Computed values

| formula | symmetry | experiment | method | result |
|---|---|---|---|---|
| GaTe | C2/m | GaTe (monoclinic, C2/m): hole mass = 1.34 m_e | r²SCAN+rVV10 | CB effective mass m_n* within the layers 0.28 m0; conduction-band density-of-states effective mass 0.33 m0; effective density of states in the conduction band at room temperature 4.8e+18 cm⁻³; energy distance from the lowest conduction band to the next 0.97 eV; hole eff. mass 0.30 m0; in-plane hole effective mass 0.31 m0 |
| NpRb2I4Cl2 | C2/m, #12 | - | r²SCAN+rVV10 | V/N 38.9 Å^3/atom |